compound; system; method; remark; average length of the stretching bonds [Å]
otherwise H-terminated Si(110); band of the antisymmetric C-H stretch of CH3 bonded to Si (2 modes per cell) at the reacting site after the step SiH3CH3(g) → SiH2CH3* + H* (at two bonded surface atoms (bare Si and bare Si)), slab model with a cell area of 1.3 nm²; DFT (PBEsol); the product may have lower forms; 1.103
amorphous SiO2 with a surface OH density of 4.1 nm⁻²; "band of the Si-O stretch of OH bonded to Si (mixed with the motion of the slab's own bonds; the lower in wavenumber of 2 such; one mode per cell) at the reacting site before the step O-H* + SiCl4 → O-SiCl3* + HCl, slab model with a cell area of 1.5 nm²"; rev-vdW-DF2; one small patch, and a learned potential made the glass; 1.649